Computed values

MACE-MPA-0 (machine-learned potential) gives ordered Hf0.5Zr0.5O2 (Pc, No. 7) a volume of 11.5 Å^3/atom.

PBEsol predicts that Cs5F6Rb (P-3m1, No. 164) has a B_0 of 26 GPa.

HSE06@PBE predicts that H2NaO9P3 (P-1, No. 2) has a calculated minimum direct band gap of 7.819 eV.

PBEsol+U predicts that ordered Ti0.5Zr0.5O2 (Cmmm, No. 65) has a volume of 11.6 Å^3/atom.